Crystal & Space group & System & Functional & Remark & Result \\
\hline
Au-Ag-In compound Au$_{3}$Ag$_{5}$In$_{4}$ & P3m1, No. 156 & neutral Ag$_{\mathrm{In}}$ (site 2 of 4), cell size N$_{atoms}$ = 48 & DFT-r2SCAN & - & DOS within ~0.4 eV of E$_{F}$ 0.283 states/eV per atom \\
Zr$_{5}$Te$_{6}$ (zirconium telluride) & P-3m1, No. 164 & Br$_{\mathrm{Te}}$ (site 3 of 3), 1 in every 18 substituted & DFT-PBEsol & - & DOS within ~0.4 eV of E$_{F}$ 0.594 states/eV per atom \\
chalcopyrite GeSb$_{2}$Zn & I-42d, No. 122 & - & DFT-PBEsol & - & K$_{0}$ 52 GPa \\
TiRhP & P-62m & (10-10) surface, 10.8 Å film & HSEsol & - & work function 3.71 eV \\
MgHfAs2 & - & (11-20) film, about 8 Å thick (on the ordered crystal's own axes), with Sb for the outermost As & TASK & - & DOS within ~0.2 eV of E$_{F}$ 0.144 states/eV per atom \\
Co-Cu compound CoCu$_{7}$ & P2$_{1}$/m, No. 11 & (0 1 0) face, 3.7 Å thick & DFT-PBEsol & doubtful: the result may have an error that comes from the set-up or the analysis & largest atomic spin magnetic moment 1.775 Bohr magnetons \\
Ca$_{3}$Al$_{2}$As$_{4}$ (calcium aluminum arsenide) & C2/c, No. 15 & Ga$_{\mathrm{Al}}$, 1 in every 8 substituted & DFT-HSE06 & - & computed width of the largest electronic gap close to E$_{F}$ 1.693 eV; computed occupied-unoccupied gap 1.693 eV \\
CoMnNi$_{10}$Pd$_{2}$Pt$_{2}$ & I4/mmm, No. 139 & - & OFR2 & doubtful: it includes the strain energy of another functional's geometry & formation energy -0.02 eV/atom \\
ordered CdSe$_{0.125}$Te$_{0.875}$ & Fmm2, No. 42 & - & DFT-r2SCAN & - & cell length a 9.199 angstrom; b 18.40 angstrom; cell parameter along the c axis 13.00 angstrom \\
Be2SnGeP4 & I-4 & - & DFT-PBEsol & - & C$_{33}$ 140.7 GPa; C$_{44}$ 69.01 GPa; isotropic Poisson ratio (VRH) 0.224; polycrystalline longitudinal sound velocity 6.521 km/s; polycrystalline transverse sound velocity 3.890 km/s; elastic-constant Debye temperature T$_{D}$ 485.0 K \\
Pt-Cu compound Pt$_{2}$Cu$_{13}$ & P-1, No. 2 & (1 0 0) face, 10.6 Å thick & DFT-r2SCAN & - & work function 4.54 eV \\
Zr-Nb-Pt compound Zr$_{2}$NbPt$_{9}$ & P4/mmm, No. 123 & Cu$_{\mathrm{Pt}}$ (site 2 of 4), 1 in every 18 substituted & DFT-PBEsol & - & ΔE$_{sub}$ 1.50 eV \\